{"formula": "gas-phase dissociative ionization e⁻ + Me-amd → CH3NC(CH3)N⁺ (rearranged) + CH3 + 2 e⁻", "case": "parent molecule: the neutral radical of the N,N'-dimethylacetamidinato ligand", "xc": "CCSD(T)//ωB97X-D3(BJ)", "remark": "not checked against measurements", "thermodynamic threshold energy at 0 K [eV]": 9.88}
{"formula": "the gas-phase reaction Bi(OH)2 → Bi(OH) + OH", "xc": "r2SCAN-D4//PBE0-D3(BJ)", "remark": "not checked against measurements", "reaction enthalpy for bond cleavage at 298 K [kJ/mol]": 256.7}